Calculated properties

SnO2-Al2O3-In2O3 glass (molar ratio 68.4:19.7:11.8)
functional: r²SCAN+rVV10
remark: a learned potential made the glass
mass density: 5.875 g cm⁻³
elastic modulus (E): 135 GPa
average cation CN: 5.48
average distance between bonded atoms: 2.019 Å
energy of formation ΔE_f: -2.15 eV/atom

ZrO2-La2O3 glass (molar ratio 91.3:8.7)
functional: r²SCAN+rVV10
remark: a learned potential made the glass
mass density: 5.611 g cm⁻³
elastic modulus (E): 125 GPa
average cation CN: 6.61
average distance between bonded atoms: 2.200 Å
energy of formation ΔE_f: -3.69 eV/atom

amorphous Hf61Y39 oxynitride with 22% N
functional: r²SCAN+rVV10
remark: a learned potential made the glass
mass density: 7.926 g cm⁻³
elastic modulus (E): 134 GPa
average cation CN: 6.07
average distance between bonded atoms: 2.196 Å
energy of formation ΔE_f: -3.30 eV/atom

As44Se36Ga20 glass
functional: r²SCAN+rVV10
remark: a learned potential made the glass
mass density: 4.709 g cm⁻³
elastic modulus (E): 28.7 GPa
average coordination number Z: 3.04
average distance between bonded atoms: 2.456 Å
energy of formation ΔE_f: -0.220 eV/atom

Ta2O5-TiO2-PbO glass (molar ratio 68.1:21.8:10.1)
functional: r²SCAN+rVV10
remark: a learned potential made the glass
mass density: 7.076 g cm⁻³
elastic modulus (E): 87.7 GPa
average cation CN: 5.58
average distance between bonded atoms: 1.995 Å
energy of formation ΔE_f: -2.99 eV/atom

Zr0.59Hf0.41O2 glass
functional: r²SCAN+rVV10
remark: a learned potential made the glass
mass density: 7.119 g cm⁻³
elastic modulus (E): 143 GPa
average cation CN: 6.56
average distance between bonded atoms: 2.125 Å
energy of formation ΔE_f: -3.68 eV/atom

amorphous Sb60Te29S11
functional: r²SCAN+rVV10
remark: a learned potential made the glass
mass density: 5.733 g cm⁻³
elastic modulus (E): 25.4 GPa
average coordination number Z: 2.76
average distance between bonded atoms: 2.838 Å
energy of formation ΔE_f: 0.0173 eV/atom

amorphous Ge47S29Te24
functional: r²SCAN+rVV10
remark: a learned potential made the glass
mass density: 4.513 g cm⁻³
elastic modulus (E): 30.6 GPa
average coordination number Z: 2.91
average distance between bonded atoms: 2.499 Å
energy of formation ΔE_f: -0.0686 eV/atom

amorphous Fe55Co23Ni11P11
functional: r²SCAN
remark: a learned potential made the glass
mass density: 7.743 g cm⁻³
average coordination number Z: 12.5
average distance between bonded atoms: 2.549 Å
energy of formation ΔE_f: -0.0449 eV/atom

HfO2-SiO2-ZrO2 glass (molar ratio 54:27:19)
functional: r²SCAN+rVV10
remark: a learned potential made the glass
mass density: 6.593 g cm⁻³
elastic modulus (E): 104 GPa
average cation CN: 5.63
average distance between bonded atoms: 2.016 Å
energy of formation ΔE_f: -3.46 eV/atom

amorphous Fe43B30Co22Ta5
functional: r²SCAN
remark: a learned potential made the glass
mass density: 8.280 g cm⁻³
average coordination number Z: 11.9
average distance between bonded atoms: 2.411 Å
energy of formation ΔE_f: -0.0521 eV/atom

Al2O3-TiO2 glass (molar ratio 88.7:11.3)
functional: r²SCAN+rVV10
remark: a learned potential made the glass
mass density: 3.252 g cm⁻³
elastic modulus (E): 157 GPa
average cation CN: 4.69
average distance between bonded atoms: 1.820 Å
energy of formation ΔE_f: -3.23 eV/atom

Ge44Se33Si23 glass
functional: r²SCAN+rVV10
remark: a learned potential made the glass
mass density: 4.279 g cm⁻³
elastic modulus (E): 51.0 GPa
average coordination number Z: 3.35
average distance between bonded atoms: 2.416 Å
energy of formation ΔE_f: -0.0421 eV/atom

SiO2-BaO-P2O5 glass (molar ratio 57.1:28.6:14.3)
functional: r²SCAN+rVV10
remark: a learned potential made the glass
mass density: 3.302 g cm⁻³
elastic modulus (E): 46.3 GPa
average cation CN: 4.96
average distance between bonded atoms: 2.069 Å
energy of formation ΔE_f: -2.93 eV/atom

Te51Ge34Si8Se7 glass
functional: r²SCAN+rVV10
remark: a learned potential made the glass
mass density: 5.102 g cm⁻³
elastic modulus (E): 24.0 GPa
average coordination number Z: 2.81
average distance between bonded atoms: 2.635 Å
energy of formation ΔE_f: 0.0119 eV/atom

Si0.64Al0.31Ca0.05O0.58N0.81 glass
functional: r²SCAN+rVV10
remark: a learned potential made the glass
mass density: 2.932 g cm⁻³
elastic modulus (E): 182 GPa
average cation CN: 4.19
average distance between bonded atoms: 1.808 Å
energy of formation ΔE_f: -1.91 eV/atom

Sb54Te46 glass
functional: r²SCAN+rVV10
remark: a learned potential made the glass
mass density: 5.961 g cm⁻³
elastic modulus (E): 23.6 GPa
average coordination number Z: 2.76
average distance between bonded atoms: 2.906 Å
energy of formation ΔE_f: 0.0311 eV/atom

Se61As33Ge6 glass
functional: r²SCAN+rVV10
remark: a learned potential made the glass
mass density: 4.334 g cm⁻³
elastic modulus (E): 15.1 GPa
average coordination number Z: 2.45
average distance between bonded atoms: 2.419 Å
energy of formation ΔE_f: -0.0699 eV/atom

HfO2-Y2O3-Nb2O5-ZrO2 glass (molar ratio 70.7:12.2:9.8:7.3)
functional: r²SCAN+rVV10
remark: a learned potential made the glass
mass density: 7.722 g cm⁻³
elastic modulus (E): 132 GPa
average cation CN: 6.52
average distance between bonded atoms: 2.139 Å
energy of formation ΔE_f: -3.61 eV/atom

SnO2-Ga2O3-In2O3 glass (18.4 mol% Ga2O3 and 13.2 mol% In2O3, balance SnO2)
functional: r²SCAN+rVV10
remark: a learned potential made the glass
mass density: 6.376 g cm⁻³
elastic modulus (E): 128 GPa
average cation CN: 5.56
average distance between bonded atoms: 2.050 Å
energy of formation ΔE_f: -1.83 eV/atom

TiO2-ZrO2 glass (molar ratio 72:28)
functional: r²SCAN+rVV10
remark: a learned potential made the glass
mass density: 4.379 g cm⁻³
elastic modulus (E): 126 GPa
average cation CN: 5.93
average distance between bonded atoms: 2.004 Å
energy of formation ΔE_f: -3.40 eV/atom

Se42Te24Ge20Si14 glass
functional: r²SCAN+rVV10
remark: a learned potential made the glass
mass density: 4.286 g cm⁻³
elastic modulus (E): 17.1 GPa
average coordination number Z: 2.67
average distance between bonded atoms: 2.442 Å
energy of formation ΔE_f: -0.187 eV/atom

Ta2O5-Sc2O3-HfO2 glass (molar ratio 50.4:23.5:26.1)
functional: r²SCAN+rVV10
remark: a learned potential made the glass
mass density: 7.232 g cm⁻³
elastic modulus (E): 110 GPa
average cation CN: 6.02
average distance between bonded atoms: 2.035 Å
energy of formation ΔE_f: -3.31 eV/atom

amorphous Co55Fe24P21
functional: r²SCAN
remark: a learned potential made the glass
mass density: 7.787 g cm⁻³
average coordination number Z: 12.1
average distance between bonded atoms: 2.500 Å
energy of formation ΔE_f: -0.133 eV/atom

HfO2-TiO2-Ta2O5 glass (molar ratio 57.8:35.3:7)
functional: r²SCAN+rVV10
remark: a learned potential made the glass
mass density: 7.666 g cm⁻³
elastic modulus (E): 137 GPa
average cation CN: 6.22
average distance between bonded atoms: 2.050 Å
energy of formation ΔE_f: -3.49 eV/atom

SnO2-Ga2O3-ZnO glass (molar ratio 67.9:19:13.1)
functional: r²SCAN+rVV10
remark: a learned potential made the glass
mass density: 6.201 g cm⁻³
elastic modulus (E): 125 GPa
average cation CN: 5.45
average distance between bonded atoms: 2.018 Å
energy of formation ΔE_f: -1.81 eV/atom

Al2O3-CaO glass (molar ratio 39.9:60.1)
functional: r²SCAN+rVV10
remark: a learned potential made the glass
mass density: 2.932 g cm⁻³
elastic modulus (E): 96.1 GPa
average cation CN: 4.94
average distance between bonded atoms: 2.094 Å
energy of formation ΔE_f: -3.28 eV/atom

amorphous Si75Zr25 oxynitride with 25% N
functional: r²SCAN+rVV10
remark: a learned potential made the glass
mass density: 3.180 g cm⁻³
elastic modulus (E): 101 GPa
average cation CN: 4.38
average distance between bonded atoms: 1.797 Å
energy of formation ΔE_f: -2.56 eV/atom

Te62Ge23As15 glass
functional: r²SCAN+rVV10
remark: a learned potential made the glass
mass density: 5.318 g cm⁻³
elastic modulus (E): 20.0 GPa
average coordination number Z: 2.63
average distance between bonded atoms: 2.650 Å
energy of formation ΔE_f: 0.0713 eV/atom

Te44S37Ge19 glass
functional: r²SCAN+rVV10
remark: a learned potential made the glass
mass density: 4.260 g cm⁻³
elastic modulus (E): 17.8 GPa
average coordination number Z: 2.44
average distance between bonded atoms: 2.459 Å
energy of formation ΔE_f: -0.0978 eV/atom

Se44Ge33Si17Ga6 glass
functional: a learned potential
mass density: 4.209 g cm⁻³
number of atoms per unit volume: 37.45 atoms/nm³
MCN: 3.166

La2O3-SiO2-Al2O3 glass (molar ratio 39.1:43.8:17.2)
functional: a learned potential
mass density: 4.700 g cm⁻³
number of atoms per unit volume: 68.26 atoms/nm³
average cation coordination: 5.646